Calculated properties

Calculations on CdMgSSe [#115] with r²SCAN yield a cell volume per atom of 25.7 Å³/atom.
Calculations on IrNi$_{2}$Ge$_{4}$ [#166] with MACE-MPA-0 (machine-learned potential) yield a bulk modulus B of 131 GPa.